reaction Mo((CH3)3CN)2(N(CH3)2)2* → Mo((CH3)3CN)2(CH3NCH2)(N(CH3)2)* + H* on Mo(110) precovered with 3.4 N(CH3)2 per nm², 1.75 nm² of surface per periodic cell
functional: rev-vdW-DF2
remark: this method missed its lab check on clean surfaces' barriers; the layer rearranges into a higher form than its reference, and a lower one may exist
activation energy (E_a) relative to the adsorbed reactant state: 1.00 eV
transition-state energy relative to the gas-phase reactant: 0.47 eV

CH2C(O)CHC(CH2)O* → CH2C(O)CHC(CH)O* + H* on Ru(0001) precovered with 3.9 CO/nm², 1.02 nm² of surface per periodic cell
functional: r2SCAN+rVV10//rev-vdW-DF2
remark: the same calculation in rev-vdW-DF2 missed its lab check on clean surfaces' barriers
activation energy (E_a) relative to the adsorbed reactant state: 1.04 eV
reverse reaction barrier with respect to separately adsorbed products: 0.66 eV
ΔΔE_TS (covered − clean, each vs. gas phase): 0.29 eV

the reaction CF2CO* → CF2* + CO* on Ir(211)
functional: r2SCAN+rVV10//rev-vdW-DF2
remark: the same calculation in rev-vdW-DF2 missed its lab check
activation energy (E_a) relative to the adsorbed reactant state: 0.35 eV
transition-state energy relative to the gas-phase reactant: -3.65 eV

the reaction Mo(cyclo[CCHCHCHCHCH])(C6H6)* → Mo(C6H6)* + cyclo[CCHCHCHCHCH]* on Si-terminated hexagonal MoSi2(10-11)
functional: r2SCAN+rVV10//rev-vdW-DF2
remark: the same calculation in rev-vdW-DF2 missed its lab check
activation energy (E_a) relative to the adsorbed reactant state: 0.05 eV

reaction Ta(NH2)* → Ta* + NH2* on N-terminated ε-TaN(10-11)
functional: r2SCAN+rVV10//rev-vdW-DF2
remark: the same calculation in rev-vdW-DF2 missed its lab check
activation energy (E_a) relative to the adsorbed reactant state: 1.07 eV

the reaction NH2N* → NHN* + H* on W(110)
functional: r2SCAN+rVV10//rev-vdW-DF2
remark: the same calculation in rev-vdW-DF2 missed its lab check
activation energy (E_a) relative to the adsorbed reactant state: 1.19 eV

elementary step *Al(N(CH3)3) → *Al + *N(CH3)3 over Rh(111)
functional: rev-vdW-DF2
remark: this method missed its lab check
activation energy (E_a) relative to the adsorbed reactant state: 1.11 eV

the reaction CH3CH(CH)NCHCH* → CH3C(CH)NCHCH* + H* on Ni/Si-terminated NiSi(010) (axes b < a < c)
functional: rev-vdW-DF2
remark: this method missed its lab check
activation energy (E_a) relative to the adsorbed reactant state: 0.86 eV

CHCC(a) → CH(a) + C2(a) on the nickel (111) surface
functional: optB88-vdW//rev-vdW-DF2
remark: the same calculation in rev-vdW-DF2 missed its lab check
activation energy (E_a) relative to the adsorbed reactant state: 1.19 eV

bond cleavage in Mo(NH3)Cl3* yielding Mo(NH2)Cl3* and H* on the Mo/N-terminated (001) facet of β-phase Mo2N
functional: r2SCAN+rVV10//rev-vdW-DF2
remark: the same calculation in rev-vdW-DF2 missed its lab check; may include the slab's own magnetism
activation energy (E_a) relative to the adsorbed reactant state: 0.70 eV

surface reaction CH2CCHCCH2* → CH2CCHCCH* + H* on the Si-terminated PtSi(011) surface (axes b < a < c)
functional: optB88-vdW//rev-vdW-DF2
remark: the same calculation in rev-vdW-DF2 missed its lab check
activation energy (E_a) relative to the adsorbed reactant state: 1.46 eV

surface reaction CH3C(CH3)(O)N_ads → CH3C(CH3)O_ads + N_ads on single-crystal Cu(111)
functional: r2SCAN+rVV10//rev-vdW-DF2
remark: the same calculation in rev-vdW-DF2 missed its lab check
activation energy (E_a) relative to the adsorbed reactant state: 0.84 eV

decomposition of the BN adsorbate to B and N adatoms on silicon-terminated tetragonal WSi2(112)
functional: rev-vdW-DF2
remark: this method missed its lab check; the surface itself rearranges
activation energy (E_a) relative to the adsorbed reactant state: 1.33 eV

the reaction SiI4* → SiI3* + I* on Si-terminated CoSi2(111)
functional: r2SCAN+rVV10//rev-vdW-DF2
remark: the same calculation in rev-vdW-DF2 missed its lab check
activation energy (E_a) relative to the adsorbed reactant state: 0.25 eV
transition-state energy relative to the gas-phase reactant: -0.46 eV

cyclo[C(CHCH2)CHCHCHCH]* + * → cyclo[C(CCH2)CHCHCHCH]* + H* on IrAl(110) (Al/Ir-terminated)
functional: rev-vdW-DF2
remark: this method missed its lab check
activation energy (E_a) relative to the adsorbed reactant state: 1.03 eV

C2H4* → 2 CH2* on N/Ti-terminated TiN(100)
functional: rev-vdW-DF2
remark: this method missed its lab check
activation energy (E_a) relative to the adsorbed reactant state: 2.72 eV
transition-state energy relative to the gas-phase reactant: 2.29 eV

the reaction Si(CH3)(N(C(CH3)(NCH3))(CH3))* → SiN(C(CH3)(NCH3))(CH3)* + CH3* on Co(0001)
functional: optB88-vdW//rev-vdW-DF2
remark: the same calculation in rev-vdW-DF2 missed its lab check
activation energy (E_a) relative to the adsorbed reactant state: 1.29 eV

reaction Ti(N(CH3)2)Cl2* → TiCl2* + N(CH3)2* on Si/Ti-terminated C54-TiSi2(131) (axes a < b < c)
functional: optB88-vdW//rev-vdW-DF2
remark: the same calculation in rev-vdW-DF2 missed its lab check
activation energy (E_a) relative to the adsorbed reactant state: 1.14 eV

reaction CH3C(C)CH2(a) → CH3C(C)CH(a) + H(a) on Al-terminated γ-TiAl(110)
functional: r2SCAN+rVV10//rev-vdW-DF2
remark: the same calculation in rev-vdW-DF2 missed its lab check; the slab's lower magnetic state isn't used
activation energy (E_a) relative to the adsorbed reactant state: 0.69 eV

reaction CH* → C* + H* on Al-terminated θ-CuAl2(001)
functional: r2SCAN+rVV10//rev-vdW-DF2
remark: the same calculation in rev-vdW-DF2 missed its lab check
activation energy (E_a) relative to the adsorbed reactant state: 2.46 eV

cleavage of Rh(CH2CHCH2)2* into Rh(CH2CHCH2)* and CH2CHCH2* on MnP-type RhSi(011) terminated by Si (axis convention b < a < c)
functional: rev-vdW-DF2
remark: this method missed its lab check
activation energy (E_a) relative to the adsorbed reactant state: 0.49 eV

elementary step Al(CH3)I2* + * → Al(CH3)I* + I* on Al3Ta(110) with Al termination
functional: optB88-vdW//rev-vdW-DF2
remark: the same calculation in rev-vdW-DF2 missed its lab check
activation energy (E_a) relative to the adsorbed reactant state: 0.30 eV
transition-state energy relative to the gas-phase reactant: -1.87 eV